Compound & Space group & System & Functional & Remark & Energy measured from that of the C222 ordering with an unlike-pair fraction of 100% [meV atom⁻¹] \\
\hline
HfZr2TiO8 & P2 & P2 order with 25% unlike pairs & WC & doubtful: it includes the strain energy of another functional's geometry & 0.570 \\